Simulation summary

[r²SCAN+rVV10] Na2YInBr6 (space group R3): n(Y 4d) per atom summed over filled states = 1.6, n(In 5s) per atom summed over filled states = 1.9, occupied In 5s band center relative to the valence band maximum = -2.16 eV, n(In 5p) per atom summed over filled states = 0.8, n(Br 4p) per atom summed over filled states = 5.5, occupied Br 4p band center relative to the valence band maximum = -2.31 eV
[DFT (r2SCAN)] La3Pd4As4 (space group Immm, No. 71): n(La 5d) per atom summed over filled states = 2.0, lanthanum 5d band centre (filled states only, Fermi level at zero) = -2.68 eV, n(La 4f) per atom summed over filled states = 0.2, lanthanum 4f band centre (filled states only, Fermi level at zero) = -2.11 eV, n(Pd 4d) per atom summed over filled states = 9.2, palladium 4d band centre (filled states only, Fermi level at zero) = -3.36 eV
[DFT (r2SCAN)] Sc3Zn7Ga4 (space group C2/m, No. 12): n(Ga 4p) per atom summed over filled states = 3.2, gallium 4p band centre (filled states only, Fermi level at zero) = -3.17 eV
[DFT (r2SCAN)] TlV2O6 (space group C2/m, No. 12): N(EF) = 0.38 per eV per atom
[r²SCAN+U shifted to the HSE06 gap] dwornikite (NiSO4·H2O): n∞ = 1.66, electronic dielectric constant = 2.74, refractive index at 589 nm = 1.67, long-wavelength Δn = 0.059, Δn(589 nm) = 0.061, constringence = 67
[DFT (r2SCAN)] RbK2AgF4 (space group Cmcm): mean net atomic charge of Rb from Bader analysis = 0.89 e, mean net atomic charge of K from Bader analysis = 0.87 e, mean net atomic charge of Ag from Bader analysis = 0.69 e, mean net atomic charge of F from Bader analysis = -0.83 e
[DFT (r2SCAN)] SrNiPtGe2 (space group I-4m2, No. 119): energy width ΔE of the hyperbolic window = 0.00 eV, avg. Im ε_inter for λ from 800 to 2500 nm = 20
[DFT (r2SCAN)] La2Ag3Zn4Al (space group P-4m2, No. 115): size of the Al NMR quadrupolar coupling CQ = 6.09 MHz, maximum aluminum nuclear quadrupole resonance (NQR) frequency = 1.83 MHz
[r²SCAN+rVV10] Ta3WSe8 (space group Cm, No. 8): N(EF) = 0.16 per eV per atom
[DFT (r2SCAN)] BaCu6Te6S (space group P2): K/G = 2.04, speed of sound (longitudinal) = 3.70 km/s, transverse sound velocity = 2.02 km/s, mean sound speed = 2.25 km/s, Debye temperature (ΘD) = 233 K, minimum lattice thermal conductivity κ_min = 0.52 W m⁻¹ K⁻¹
[DFT (r2SCAN)] CaReO4Cl (space group C2/m, No. 12): electron DOS effective mass = 5.8 m_e, effective DOS Nc (T = 300 K) = 3.5e+20 per cm³, splitting between the lowest and second-lowest conduction bands = 0.04 eV, hole mass = 4.6 m_e, effective hole mass for density of states calculations = 6.2 m_e, effective density of states in the valence band at 300 K = 3.9e+20 per cm³
[DFT (r2SCAN)] Sc2RuSnC (space group P4/mmm): Vzz(Sc) = -7.79 ×10²¹ V/m², Sc quadrupolar asymmetry parameter ηQ = 0.55, size of the Sc NMR quadrupolar coupling CQ = 41.4 MHz, maximum scandium nuclear quadrupole resonance (NQR) frequency = 8.60 MHz, Vzz(Ru) = -16.6 ×10²¹ V/m², Ru quadrupolar asymmetry parameter ηQ = 0.00